First-principles data

Within r2SCAN+SOC, Bi<sub>2</sub>Ga<sub>2</sub>STe<sub>5</sub> (space group R3m) (remark: doubtful: it includes the strain energy of another functional's geometry) is found to have a formation energy per atom of -0.17 eV atom⁻¹. GaAlB<sub>2</sub>As<sub>4</sub> (space group Amm2) was studied in r2SCAN, where its volume per atom equals 18.1 Å^3/atom. Within HSE06+BSE, LiMgH<sub>3</sub> (space group R3c) (+1.5% shear strain between [11-20] and [1-100]) is found to have a refractive index n at 589 nm with electron-hole interaction of 2.219. CoSi (space group Immm) was studied in GFN1-xTB (tight binding), where its frequency of the lowest Γ-point optical mode (negative values denote imaginary frequencies) equals 138.3 1/cm.